Simulation summary

the cesium lanthanum oxide CsLaO$_2$ (R$\bar{3}$m) was studied in GGA-PBEsol, where its bulk modulus equals 72 GPa.
Within HISS+SOC, BaCa4Bi2O2 (Pmm2) is found to have a bulk modulus of 50 GPa.
MgAg$_2$Cu intermetallic (I4/mmm) was studied in HSE12s, where its bulk modulus equals 77 GPa.
the zirconium gallium germanide ZrGa$_2$Ge (P4/mmm) was studied in PET-MAD-S 1.6 (machine-learned potential) (remark: doubtful: it relaxed to a cell whose proportions differ from the given one's by over 8%), where its bulk modulus equals 90 GPa.
Within PET-MAD-S 1.6 (machine-learned potential), ZnCaAsH (R$\bar{3}$m) is found to have a bulk modulus of 53 GPa.
Sc$_2$Pd$_2$HgAu intermetallic (Amm2) was studied in GGA-PBEsol, where its bulk modulus equals 130 GPa.
Within MACE-MPA-0 (machine-learned potential), the magnesium lanthanum silver silicide MgLaAgSi$_2$ (I$\bar{4}$m2) is found to have a bulk modulus of 78 GPa.
the potassium thallium oxide KTlO$_2$ (P$\bar{3}$m1) was studied in GGA-PBEsol, where its bulk modulus equals 78 GPa.